Relaxed structures from a DFT study of interstitial H near the interface of SiO2 on the polar faces of 4H-SiC (model 3)

They can include metastable forms and reference structures, such as a clean host or a free molecule. Learned potentials proposed many of the starting structures, and made any amorphous part.

A periodic cell (C91H9O62Si119, charge -1), relaxed in r2SCAN:
281
Lattice="11.0972 0 0 -0.4268 11.089 0 -0.2774 0.1456 26.3739" pbc="T T T"
C 4.112 4.502 0.601
C 3.27 7.488 0.574
C 0.03 0.06 0.728
C 8.025 0.799 0.66
C 5.021 1.532 0.688
C 1.952 2.19 0.741
C 10.123 3.019 0.716
C 7.121 3.772 0.67
C 1.148 5.227 0.734
C 6.306 6.715 0.748
C 5.501 9.653 0.663
C 9.291 5.972 0.777
C 0.327 8.177 0.777
C 8.504 8.989 0.806
C 2.404 10.416 0.816
Si 3.709 2.758 1.225
Si 9.764 1.268 1.257
Si 6.732 2.033 1.296
Si 0.72 3.503 1.323
Si 8.839 4.248 1.304
Si 5.84 4.988 1.294
Si 2.86 5.746 1.255
Si 8.024 7.21 1.327
Si 5.007 7.948 1.284
Si 4.181 10.889 1.263
Si -0.111 6.461 1.353
Si 2.025 8.662 1.353
Si 10.223 9.453 1.388
Si 7.168 10.192 1.35
Si 1.616 0.547 1.598
C 9.729 1.278 3.188
C 6.725 2.024 3.189
C 3.72 2.763 3.157
C 0.745 3.501 3.219
C 8.852 4.239 3.203
C 5.856 4.984 3.186
C 2.882 5.733 3.17
C -0.099 6.461 3.239
C 8.015 7.219 3.217
C 5.008 7.943 3.186
C 2.039 8.668 3.246
C 7.164 10.165 3.227
C 4.165 10.89 3.184
C 10.177 9.428 3.27
C 1.613 0.544 3.393
Si 6.3 0.299 3.836
Si 8.438 2.51 3.825
Si 5.436 3.258 3.81
Si 2.458 4.003 3.818
Si 10.564 4.738 3.849
Si 7.575 5.477 3.826
Si 4.582 6.218 3.822
Si 6.723 8.434 3.836
Si 3.742 9.17 3.848
Si 3.342 1.048 3.873
Si 0.311 1.793 3.894
Si 1.61 6.947 3.86
Si 9.725 7.698 3.867
Si 0.768 9.888 3.932
Si 8.879 10.654 3.86
C 6.305 0.292 5.732
C 8.441 2.51 5.727
C 5.446 3.255 5.713
C 2.466 3.999 5.725
C 10.576 4.738 5.746
C 7.582 5.474 5.725
C 4.591 6.215 5.722
C 6.726 8.426 5.733
C 3.744 9.172 5.747
C 3.333 1.043 5.762
C 0.325 1.785 5.777
C 1.615 6.95 5.755
C 9.724 7.694 5.76
C 0.766 9.9 5.808
C 8.873 10.646 5.755
Si 6.729 2.02 6.345
Si 5.871 4.982 6.344
Si 1.616 0.551 6.4
Si 9.718 1.282 6.378
Si 3.747 2.771 6.364
Si 0.763 3.512 6.38
Si 8.868 4.241 6.352
Si 2.892 5.719 6.37
Si -0.091 6.463 6.383
Si 8.013 7.198 6.362
Si 5.019 7.934 6.366
Si 2.047 8.668 6.404
Si 10.149 9.413 6.406
Si 7.161 10.146 6.365
Si 4.177 10.892 6.378
C 6.73 2.014 8.228
C 3.743 2.768 8.247
C 8.88 4.243 8.234
C 5.872 4.98 8.232
C 8.023 7.197 8.247
C 1.615 0.549 8.294
C 9.726 1.275 8.254
C 0.771 3.509 8.27
C 2.892 5.719 8.262
C -0.081 6.47 8.274
C 5.02 7.928 8.255
C 2.046 8.671 8.294
C 10.155 9.415 8.297
C 7.166 10.135 8.253
C 4.173 10.887 8.26
Si 7.165 3.748 8.837
Si 11 0.053 8.931
Si 8.018 0.777 8.863
Si 5.014 1.531 8.874
Si 2.051 2.278 8.92
Si 10.156 2.998 8.876
Si 4.163 4.484 8.889
Si 1.191 5.234 8.914
Si 9.309 5.973 8.882
Si 6.318 6.707 8.869
Si 3.317 7.433 8.923
Si 0.341 8.19 8.945
Si 8.454 8.91 8.919
Si 5.455 9.652 8.886
Si 2.47 10.397 8.92
C 8.015 0.762 10.734
C 7.173 3.747 10.7
C 6.33 6.707 10.746
C 5.007 1.528 10.758
C 2.057 2.282 10.827
C 10.16 2.985 10.754
C 4.158 4.483 10.783
C 1.189 5.235 10.813
C 9.331 5.975 10.766
C 3.312 7.426 10.832
C 8.47 8.898 10.83
C 5.455 9.642 10.769
C 2.471 10.401 10.815
C -0.527 11.147 10.84
C 0.352 8.202 10.863
Si 6.735 2.013 11.293
Si 8.892 4.239 11.318
Si 5.887 4.979 11.316
Si 1.62 0.553 11.447
Si 9.679 1.284 11.434
Si 0.751 3.509 11.418
Si 8.038 7.152 11.441
Si 5.036 7.911 11.4
Si 7.167 10.129 11.393
Si 4.19 10.885 11.406
Si 3.774 2.773 11.476
Si 2.886 5.696 11.484
Si -0.072 6.471 11.47
Si 2.065 8.691 11.5
Si 10.166 9.429 11.517
C 6.732 1.991 13.1
C 8.921 4.247 13.138
C 5.873 4.982 13.13
C 1.625 0.586 13.327
C 0.723 3.514 13.295
C 5.045 7.873 13.271
C 7.159 10.099 13.259
C 4.218 10.88 13.29
C 9.629 1.29 13.356
C 2.882 5.672 13.441
C -0.044 6.481 13.388
C 8.047 7.104 13.362
C 2.102 8.719 13.433
C 3.808 2.778 13.452
C 10.18 9.452 13.47
Si 6.359 0.327 13.804
Si 3.382 1.019 13.93
Si 0.254 1.79 13.851
Si 8.298 2.646 13.874
Si 5.667 3.295 13.902
Si 10.527 4.754 13.899
Si 7.553 5.26 13.893
Si 4.651 6.131 13.885
Si 6.759 8.345 13.853
Si 1.67 6.994 14.046
Si 9.734 7.68 14.019
Si 3.879 9.157 13.98
Si 8.8 10.642 14.003
Si 2.403 3.91 14.052
Si 0.828 9.99 14.077
C 7.18 3.725 15.118
O 6.54 0.554 15.404
O 3.444 0.838 15.548
O 0.105 1.869 15.46
O 10.218 4.821 15.525
O 4.865 5.914 15.493
H 9.72 7.651 15.5
O 6.718 8.216 15.471
O 4.254 9.136 15.606
O 8.505 10.603 15.62
O 2.063 3.633 15.679
O 1.797 7.2 15.678
O 1.041 10.241 15.718
H 7.166 3.7 16.203
Si 1.025 2.645 16.535
Si 5.583 8.737 16.511
Si 7.201 11.103 16.501
Si 2.425 0.165 16.611
Si 10.52 4.88 17.118
Si 4.739 6.019 17.102
Si 1.881 6.757 17.24
O 1.722 1.444 17.341
O 6.342 9.934 17.275
O 8.144 1.103 17.52
O 0.023 3.433 17.524
O 0.601 5.874 17.487
O 3.193 5.875 17.502
O 5.237 7.516 17.514
O 5.528 4.831 17.828
O 2.741 10.529 17.83
H 6.055 1.913 17.904
O 9.331 5.498 18.027
O 1.824 7.86 18.418
Si 7.26 1.717 18.828
Si 5.706 4.157 19.309
O 7.071 3.322 19.403
O 10.504 7.639 19.432
Si 2.578 10.552 19.447
Si 9.608 6.264 19.46
O 4.402 3.271 19.723
Si 0.9 8.237 19.712
O 6.418 0.609 19.791
O 8.742 1.588 19.752
O 1.136 9.85 19.816
O 8.152 6.669 20.009
O 3.784 9.604 19.975
O 3.067 0.957 20.077
O 5.8 5.418 20.338
O 10.406 5.176 20.376
O 5.957 8.039 20.54
Si 3.82 2.21 20.805
Si 6.735 6.645 20.784
Si 4.762 8.978 21.098
O 1.361 7.655 21.167
Si 8.914 1.69 21.309
Si 6.213 0.625 21.379
O 4.977 1.608 21.762
O 2.822 3.014 21.797
O 9.334 3.175 21.81
Si 10.283 4.458 21.822
O 10.056 0.7 21.948
O 5.433 10.209 21.912
O 3.845 8.04 22.046
O 7.546 1.215 22.088
O 2.712 5.668 22.098
Si 2.459 7.256 22.285
O 7.074 6.451 22.367
O 0.61 4.12 22.498
Si 2.212 4.23 22.646
O 9.582 5.542 22.78
O 8.749 9.665 23.245
Si 8.212 6.032 23.418
Si 9.482 11.111 23.386
O 2.015 7.596 23.854
O -0.137 11.076 24.068
O 2.651 4.201 24.232
O 8.674 7.302 24.294
Si 8.075 8.769 24.405
O 9.04 0.834 24.482
O 7.678 4.99 24.51
O 6.467 8.65 24.524
O 5.232 4.079 24.616
O 7.179 2.466 24.665
O 3.965 9.111 24.677
O 5.942 11.139 24.679
O 4.082 6.396 24.753
Si 3.173 7.728 25.03
Si 3.888 4.814 25.1
Si 7.597 1.013 25.172
Si 6.729 3.894 25.187
Si 5.385 9.694 25.174
Si 0.806 0.406 25.529
O 1.357 1.976 25.696
O 8.561 9.444 25.788
O 1.728 10.556 25.766
H 4.752 1.664 25.963
H 9.88 3.186 25.991
H 0.82 5.364 26.009
H 6.049 6.857 26.027
H 9.048 6.136 26.061
H 0.048 8.332 26.053

A periodic cell (C91H9O62Si119, charge +1), relaxed in HSE06:
281
Lattice="11.0972 0 0 -0.4268 11.089 0 -0.2774 0.1456 26.3739" pbc="T T T"
C 4.098 4.49 0.613
C 3.254 7.481 0.597
C 8.013 0.785 0.685
C 5.009 1.521 0.713
C 10.109 3.009 0.743
C 7.114 3.762 0.685
C 5.488 9.642 0.692
C 0.019 0.051 0.763
C 1.936 2.178 0.76
C 1.133 5.217 0.757
C 9.274 5.965 0.804
C 6.29 6.706 0.774
C 0.313 8.169 0.804
C 8.492 8.976 0.826
C 2.392 10.408 0.846
Si 3.693 2.747 1.244
Si 9.752 1.26 1.285
Si 6.717 2.024 1.316
Si 0.706 3.493 1.347
Si 8.827 4.239 1.329
Si 5.826 4.977 1.309
Si 2.845 5.736 1.271
Si 4.99 7.937 1.309
Si 4.167 10.88 1.292
Si -0.126 6.453 1.376
Si 8.007 7.201 1.357
Si 2.01 8.655 1.381
Si 10.209 9.442 1.416
Si 7.155 10.179 1.376
Si 1.605 0.54 1.633
C 9.708 1.27 3.211
C 6.707 2.017 3.208
C 3.702 2.756 3.174
C 0.726 3.493 3.241
C 8.832 4.232 3.225
C 5.837 4.974 3.202
C 2.864 5.725 3.186
C 7.994 7.211 3.243
C 4.988 7.936 3.209
C 4.148 10.882 3.209
C -0.119 6.455 3.261
C 2.02 8.66 3.27
C 10.156 9.42 3.294
C 7.145 10.157 3.251
C 1.594 0.538 3.425
Si 8.418 2.504 3.839
Si 5.416 3.25 3.821
Si 2.439 3.996 3.829
Si 7.554 5.47 3.839
Si 4.563 6.21 3.834
Si 6.281 0.293 3.851
Si 3.325 1.043 3.889
Si 0.289 1.787 3.909
Si 10.543 4.731 3.861
Si 1.59 6.938 3.872
Si 9.704 7.691 3.883
Si 6.701 8.427 3.853
Si 3.723 9.163 3.865
Si 0.747 9.878 3.947
Si 8.858 10.647 3.876
C 6.281 0.288 5.749
C 8.416 2.506 5.741
C 5.423 3.25 5.726
C 2.443 3.994 5.737
C 7.556 5.47 5.74
C 4.567 6.21 5.735
C 3.31 1.038 5.779
C 0.298 1.78 5.792
C 10.55 4.734 5.757
C 1.592 6.944 5.768
C 9.698 7.688 5.776
C 6.7 8.423 5.751
C 3.721 9.166 5.765
C 0.74 9.891 5.822
C 8.848 10.64 5.771
Si 6.704 2.016 6.347
Si 5.846 4.978 6.346
Si 1.589 0.543 6.396
Si 9.69 1.277 6.381
Si 3.722 2.767 6.366
Si 0.736 3.509 6.375
Si 8.842 4.238 6.353
Si 2.868 5.714 6.372
Si -0.115 6.459 6.384
Si 7.985 7.194 6.367
Si 4.995 7.928 6.373
Si 2.022 8.661 6.408
Si 10.122 9.407 6.41
Si 7.136 10.143 6.372
Si 4.152 10.886 6.382
C 6.702 2.013 8.239
C 8.851 4.243 8.241
C 5.845 4.977 8.242
C 1.581 0.54 8.293
C 9.691 1.271 8.263
C 3.714 2.764 8.258
C 0.739 3.509 8.266
C 2.865 5.717 8.268
C -0.107 6.47 8.278
C 7.99 7.196 8.258
C 4.992 7.923 8.27
C 2.017 8.667 8.301
C 10.122 9.411 8.305
C 7.136 10.135 8.268
C 4.144 10.883 8.27
Si 7.138 3.746 8.832
Si 7.984 0.777 8.864
Si 4.989 1.525 8.862
Si 2.008 2.27 8.889
Si 10.126 2.995 8.861
Si 4.136 4.487 8.879
Si 1.162 5.233 8.902
Si 9.282 5.977 8.871
Si 6.288 6.7 8.871
Si 3.287 7.432 8.921
Si 0.311 8.191 8.94
Si 8.422 8.908 8.921
Si 5.426 9.647 8.885
Si 2.437 10.393 8.911
Si 10.537 11.137 8.923
C 10.127 2.984 10.739
C 7.148 3.749 10.709
C 7.973 0.766 10.754
C 4.98 1.527 10.76
C 1.994 2.27 10.793
C 4.131 4.482 10.787
C 1.159 5.236 10.806
C 9.304 5.986 10.755
C 6.297 6.699 10.768
C 3.279 7.425 10.836
C 8.43 8.898 10.84
C 5.422 9.638 10.775
C 2.434 10.4 10.81
C 10.523 11.145 10.837
C 0.319 8.211 10.861
Si 6.709 2.023 11.285
Si 8.88 4.251 11.286
Si 5.866 4.973 11.309
Si 1.571 0.542 11.421
Si 9.646 1.291 11.422
Si 3.692 2.754 11.366
Si 0.71 3.513 11.388
Si -0.099 6.482 11.449
Si 8.011 7.151 11.437
Si 5 7.909 11.395
Si 7.13 10.127 11.392
Si 4.151 10.876 11.387
Si 2.849 5.7 11.473
Si 2.03 8.691 11.492
Si 10.126 9.431 11.512
C 8.925 4.269 13.098
C 6.69 2.035 13.165
C 5.857 4.941 13.196
C 1.563 0.576 13.304
C 9.576 1.31 13.349
C 0.682 3.516 13.265
C 5.014 7.866 13.27
C 7.116 10.111 13.267
C 4.173 10.878 13.274
C 3.673 2.744 13.357
C 2.851 5.67 13.438
C -0.067 6.503 13.362
C 8.009 7.093 13.364
C 2.068 8.723 13.432
Si 5.398 3.232 13.516
C 10.128 9.46 13.474
Si 6.299 0.318 13.801
Si 0.211 1.797 13.829
Si 6.726 8.345 13.848
Si 3.304 0.981 13.891
Si 8.317 2.702 13.875
Si 10.529 4.782 13.871
Si 7.587 5.254 13.9
Si 4.608 6.14 13.892
Si 2.332 3.922 14.017
Si 1.634 7.001 14.043
Si 9.702 7.682 14.01
Si 3.843 9.151 13.972
Si 8.757 10.663 14
Si 0.78 9.985 14.067
C 7.613 3.861 15.298
O 6.449 0.57 15.402
O 0.065 1.876 15.436
O 3.39 0.86 15.512
O 10.318 4.89 15.506
O 4.87 5.936 15.485
H 9.688 7.646 15.49
O 6.707 8.25 15.467
O 2.046 3.611 15.638
O 4.236 9.14 15.595
O 8.448 10.682 15.63
H 6.635 3.575 15.712
O 1.754 7.185 15.678
O 1.004 10.25 15.703
H 8.24 4.034 16.164
Si 0.995 2.646 16.503
Si 5.558 8.743 16.497
Si 7.113 11.107 16.467
Si 2.386 0.173 16.588
Si 10.56 4.913 17.109
Si 4.734 6.046 17.087
Si 1.884 6.774 17.245
O 1.684 1.45 17.316
O 6.303 9.95 17.275
O 7.916 1.206 17.465
O -0.007 3.433 17.49
O 3.2 5.894 17.488
O 5.238 7.53 17.508
O 0.65 5.852 17.559
O 5.528 4.842 17.777
O 2.725 10.553 17.8
O 9.356 5.532 17.997
O 1.841 7.882 18.412
Si 7.619 1.666 18.968
O 7.064 3.18 19.006
Si 5.751 4.1 19.201
Si 9.631 6.298 19.438
O 10.526 7.666 19.416
Si 2.593 10.55 19.42
O 4.491 3.178 19.619
O 6.538 0.688 19.681
Si 0.923 8.24 19.719
O 9.014 1.584 19.779
O 1.169 9.85 19.826
O 3.843 9.634 19.909
O 3.076 0.959 20.043
O 8.175 6.715 19.97
O 6.003 5.235 20.312
O 10.392 5.193 20.357
O 5.876 7.879 20.507
Si 3.858 2.194 20.753
Si 6.784 6.572 20.771
Si 4.781 8.948 21.036
O 1.372 7.642 21.163
Si 6.286 0.61 21.294
Si 9.067 1.677 21.387
O 5.031 1.549 21.662
O 2.938 3.072 21.737
O 5.591 10.17 21.741
O 9.445 3.172 21.807
Si 10.358 4.494 21.813
O 10.117 0.636 22.019
O 7.607 1.25 21.97
O 3.814 8.153 22.043
O 2.802 5.717 22.091
O 7.131 6.386 22.342
Si 2.476 7.292 22.298
O 0.707 4.158 22.411
Si 2.304 4.269 22.611
O 9.639 5.532 22.797
O 8.745 9.622 23.284
Si 8.248 5.986 23.428
Si 9.49 11.048 23.464
O 2.021 7.603 23.858
O -0.14 11.031 24.135
O 2.698 4.193 24.196
O 8.651 7.263 24.311
Si 8.055 8.728 24.441
O 9.007 0.815 24.479
O 7.734 4.91 24.489
O 6.449 8.622 24.546
O 5.257 4.117 24.626
O 7.131 2.426 24.682
O 3.956 9.104 24.704
O 5.941 11.102 24.69
O 4.064 6.398 24.777
Si 3.898 4.816 25.114
Si 3.16 7.727 25.058
Si 7.575 0.987 25.205
Si 6.739 3.874 25.203
Si 5.376 9.671 25.21
Si 0.807 0.395 25.582
O 1.346 1.965 25.735
O 8.537 9.406 25.818
O 1.727 10.553 25.814
H 4.738 1.648 25.989
H 9.866 3.177 26.02
H 0.8 5.353 26.034
H 9.026 6.13 26.089
H 6.032 6.855 26.054
H 0.034 8.327 26.082

A periodic cell (C91H9O62Si119, net moment 1 μB), relaxed in HSE06:
281
Lattice="11.0972 0 0 -0.4268 11.089 0 -0.2774 0.1456 26.3739" pbc="T T T"
C 4.094 4.49 0.612
C 3.251 7.48 0.594
C 8.01 0.785 0.684
C 5.005 1.521 0.712
C 10.105 3.009 0.742
C 7.11 3.762 0.684
C 5.486 9.642 0.691
C 0.015 0.05 0.761
C 1.933 2.178 0.759
C 1.129 5.216 0.756
C 9.271 5.964 0.802
C 6.287 6.706 0.772
C 0.31 8.168 0.803
C 8.489 8.976 0.825
C 2.389 10.408 0.844
Si 3.689 2.746 1.247
Si 9.748 1.26 1.288
Si 6.713 2.024 1.319
Si 0.703 3.493 1.35
Si 8.823 4.239 1.331
Si 5.822 4.977 1.311
Si 2.841 5.736 1.273
Si 4.987 7.937 1.311
Si 4.164 10.88 1.294
Si -0.13 6.452 1.378
Si 8.004 7.201 1.358
Si 2.007 8.654 1.382
Si 10.206 9.441 1.418
Si 7.153 10.179 1.378
Si 1.603 0.539 1.634
C 9.705 1.27 3.208
C 6.703 2.016 3.207
C 3.698 2.755 3.173
C 0.722 3.492 3.24
C 8.828 4.231 3.223
C 5.833 4.974 3.201
C 2.861 5.724 3.184
C 7.991 7.211 3.241
C 4.985 7.935 3.207
C 7.142 10.157 3.249
C 4.145 10.882 3.207
C -0.122 6.454 3.259
C 2.017 8.659 3.267
C 10.152 9.42 3.292
C 1.591 0.536 3.422
Si 8.414 2.503 3.842
Si 5.412 3.25 3.825
Si 2.435 3.995 3.833
Si 7.55 5.469 3.843
Si 4.559 6.209 3.838
Si 6.277 0.292 3.854
Si 3.322 1.042 3.893
Si 0.286 1.786 3.912
Si 10.539 4.731 3.865
Si 1.587 6.937 3.875
Si 9.7 7.689 3.886
Si 6.698 8.427 3.856
Si 3.72 9.162 3.869
Si 0.744 9.877 3.95
Si 8.855 10.646 3.879
C 6.278 0.288 5.747
C 8.412 2.505 5.739
C 5.419 3.249 5.724
C 2.44 3.992 5.735
C 7.552 5.469 5.738
C 4.564 6.209 5.734
C 6.697 8.422 5.749
C 3.306 1.037 5.777
C 0.294 1.779 5.789
C 10.545 4.733 5.755
C 1.589 6.942 5.766
C 9.694 7.686 5.774
C 3.718 9.165 5.763
C 0.737 9.889 5.819
C 8.844 10.639 5.769
Si 1.586 0.541 6.4
Si 9.686 1.276 6.386
Si 6.7 2.016 6.355
Si 3.719 2.766 6.374
Si 0.732 3.508 6.379
Si 8.837 4.236 6.359
Si 5.843 4.976 6.355
Si 2.866 5.712 6.378
Si -0.119 6.457 6.388
Si 7.981 7.193 6.373
Si 4.992 7.927 6.379
Si 2.019 8.66 6.412
Si 10.118 9.405 6.414
Si 7.132 10.142 6.378
Si 4.149 10.886 6.388
C 6.698 2.013 8.237
C 8.844 4.241 8.24
C 5.841 4.974 8.242
C 1.578 0.537 8.287
C 9.686 1.27 8.26
C 3.711 2.763 8.256
C 0.734 3.508 8.26
C 2.863 5.715 8.267
C -0.111 6.468 8.276
C 7.986 7.194 8.257
C 4.989 7.921 8.269
C 2.015 8.665 8.299
C 10.118 9.409 8.301
C 7.133 10.134 8.266
C 4.141 10.882 8.269
Si 7.131 3.744 8.847
Si 7.978 0.778 8.875
Si 4.987 1.526 8.878
Si 2.004 2.268 8.893
Si 10.121 2.995 8.864
Si 4.135 4.483 8.894
Si 1.16 5.231 8.906
Si 9.278 5.975 8.876
Si 6.284 6.695 8.883
Si 3.284 7.429 8.927
Si 0.308 8.19 8.942
Si 8.417 8.906 8.924
Si 5.422 9.646 8.89
Si 2.435 10.392 8.915
Si 10.533 11.136 8.924
C 10.122 2.983 10.735
C 7.144 3.747 10.716
C 7.964 0.771 10.753
C 4.977 1.526 10.763
C 1.991 2.268 10.776
C 4.129 4.479 10.79
C 1.158 5.234 10.802
C 9.301 5.984 10.753
C 6.292 6.69 10.768
C 3.277 7.423 10.836
C 8.426 8.896 10.836
C 5.419 9.636 10.773
C 2.432 10.398 10.809
C 10.519 11.143 10.83
C 0.317 8.21 10.857
Si 6.695 2.032 11.333
Si 8.873 4.248 11.292
Si 1.568 0.546 11.416
Si 9.637 1.29 11.42
Si 3.692 2.753 11.404
Si 0.71 3.505 11.383
Si 5.86 4.957 11.356
Si -0.101 6.479 11.445
Si 8.003 7.147 11.437
Si 5.002 7.905 11.397
Si 7.127 10.132 11.392
Si 4.151 10.881 11.391
Si 2.853 5.692 11.476
Si 2.03 8.689 11.495
Si 10.122 9.43 11.509
C 8.925 4.269 13.101
C 6.682 2.041 13.178
C 5.855 4.93 13.207
C 1.555 0.568 13.296
C 9.577 1.308 13.34
C 3.646 2.733 13.302
C 0.678 3.513 13.258
C 5.013 7.868 13.268
C 7.114 10.111 13.264
C 4.171 10.879 13.275
C 2.854 5.664 13.438
C -0.066 6.503 13.351
C 8.01 7.092 13.359
C 2.069 8.717 13.436
C 10.127 9.457 13.467
Si 6.301 0.337 13.799
Si 0.207 1.794 13.817
Si 5.374 3.223 13.818
Si 6.727 8.345 13.84
Si 3.298 0.999 13.871
Si 8.301 2.696 13.873
Si 10.533 4.781 13.86
Si 7.572 5.246 13.902
Si 4.624 6.13 13.885
Si 2.342 3.898 13.998
Si 1.638 6.99 14.039
Si 9.7 7.679 13.998
Si 3.848 9.155 13.971
Si 8.755 10.665 13.989
Si 0.778 9.982 14.059
C 7.693 3.876 15.322
O 6.429 0.527 15.413
O 0.064 1.871 15.428
O 3.378 0.86 15.497
O 10.394 4.924 15.505
O 4.854 5.986 15.491
H 9.693 7.645 15.479
O 6.713 8.256 15.463
O 2.047 3.606 15.632
O 4.237 9.134 15.601
O 8.454 10.684 15.624
O 1.737 7.161 15.684
O 0.998 10.242 15.701
H 6.787 3.607 15.865
H 8.451 4.077 16.064
Si 0.999 2.642 16.487
Si 5.566 8.743 16.495
Si 7.113 11.094 16.458
Si 2.382 0.174 16.571
Si 10.592 4.917 17.108
Si 4.742 6.061 17.085
Si 1.892 6.771 17.248
O 1.677 1.444 17.312
O 6.322 9.937 17.289
O 7.915 1.198 17.459
O -0.003 3.427 17.484
O 3.215 5.912 17.516
O 5.256 7.538 17.523
O 0.678 5.836 17.617
O 5.539 4.855 17.78
O 2.724 10.56 17.792
O 9.377 5.54 17.988
O 1.839 7.9 18.402
Si 7.617 1.663 18.954
O 7.066 3.178 19.012
Si 5.756 4.106 19.192
Si 9.638 6.306 19.424
O 10.527 7.678 19.421
Si 2.593 10.558 19.406
O 4.495 3.188 19.62
O 6.535 0.689 19.678
Si 0.927 8.25 19.709
O 9.01 1.576 19.773
O 1.172 9.86 19.829
O 3.841 9.64 19.905
O 3.08 0.964 20.04
O 8.178 6.721 19.955
O 6.011 5.234 20.315
O 10.386 5.208 20.365
O 5.88 7.884 20.503
Si 3.862 2.2 20.747
Si 6.79 6.576 20.758
Si 4.782 8.952 21.026
O 1.377 7.649 21.156
Si 6.285 0.613 21.287
Si 9.064 1.675 21.378
O 5.032 1.554 21.661
O 2.94 3.074 21.737
O 5.589 10.174 21.738
O 9.446 3.17 21.796
Si 10.355 4.494 21.811
O 10.116 0.639 22.017
O 7.607 1.248 21.969
O 3.819 8.153 22.037
O 2.801 5.719 22.088
O 7.142 6.398 22.331
Si 2.478 7.295 22.29
O 0.706 4.157 22.405
Si 2.303 4.271 22.606
O 9.637 5.514 22.815
O 8.745 9.624 23.281
Si 8.245 5.988 23.426
Si 9.488 11.052 23.462
O 2.025 7.604 23.852
O -0.142 11.034 24.134
O 2.691 4.197 24.194
O 8.654 7.267 24.305
Si 8.055 8.73 24.439
O 9.005 0.815 24.478
O 7.706 4.927 24.489
O 6.449 8.625 24.543
O 5.245 4.101 24.628
O 7.14 2.432 24.679
O 3.958 9.102 24.701
O 5.938 11.105 24.689
O 4.064 6.395 24.775
Si 3.891 4.812 25.116
Si 3.161 7.725 25.056
Si 7.574 0.99 25.206
Si 6.731 3.874 25.204
Si 5.376 9.672 25.211
Si 0.803 0.395 25.583
O 1.343 1.965 25.733
O 8.535 9.406 25.816
O 1.725 10.554 25.811
H 4.734 1.648 25.988
H 9.863 3.176 26.019
H 0.797 5.353 26.032
H 9.023 6.129 26.087
H 6.029 6.854 26.052
H 0.031 8.326 26.08
